First-principles data

With r2SCAN molecular dynamics, we obtain for the recoil ejection of SiO3 from the surface of initially bare β-Si3N4(10-10), then modified (2 N replaced by 3 O: 6.0 per nm²) (kick along the outward normal to the group SiO3 as a whole with ligands that it shared with its neighbours, which has 1 Si-O and 3 O-Si bonds to the surface and whose Si lies 2.42 Å below the highest atom, 1.32 nm² cell at 0 K, one trajectory after a recoil of 29.67 eV, the departing fragment being the kicked atoms with any ligands that hung on them, less any that have broken away) a height of the departing fragment above its starting position at 6.35 fs of 0.54 Å, a height of the departing fragment above its starting position at 13.17 fs of 1.05 Å, a height of the departing fragment above its starting position at 20.13 fs of 1.50 Å, a height of the departing fragment above its starting position at 29.11 fs of 2.01 Å, a height of the departing fragment above its starting position at 39.53 fs of 2.51 Å and a height of the departing fragment above its starting position at 53.08 fs of 3.00 Å.
Calculations on the recoil ejection of HfF from the surface of OH-covered amorphous HfO<sub>2</sub> (6.7 nm⁻²) whose OH was then replaced by F at 6.7 nm⁻² (outward-normal kick to the whole HfF group incl. shared ligands, 4 Hf-O, 2 Hf-F and 1 F-Hf bonds to the surface, Hf 3.49 Å below the highest atom, 1.19 nm² cell, 0 K, one trajectory, 25.7 eV recoil, departing fragment = kicked atoms plus ligands that stayed on them, minus any that broke away) with r2SCAN molecular dynamics (remark: a learned potential made the glass) yield a height of the departing fragment above its starting position at 10.27 fs of 0.51 Å, a height of the departing fragment above its starting position at 21.75 fs of 1.03 Å, a height of the departing fragment above its starting position at 34.23 fs of 1.54 Å, a height of the departing fragment above its starting position at 47.89 fs of 2.04 Å, a height of the departing fragment above its starting position at 61.44 fs of 2.50 Å and a height of the departing fragment above its starting position at 78.47 fs of 3.01 Å.